Calculated properties

hybrid DFT (HSE06) run on trigonal MoNb₄CN₄ [P3m1], point defect Hf_Nb (site 2 of 4), substitution level 1/16 finished: substitution energy = 0.20 eV